{"formula": "AlN(10-10) surface with each top-layer Al capped by one NH2 and each top-layer N by one H", "case": "band of the wag of NH2 bonded to Al (mixed with the rock of NH2 bonded to Al; the higher in wavenumber of 2 such; one mode per cell) at the reacting site after the step N-H* + HfCl4 → N-HfCl3* + HCl, 0.9 nm² supercell", "xc": "rev-vdW-DF2", "remark": "the product may have lower forms", "harmonic frequency ω [cm⁻¹]": 661}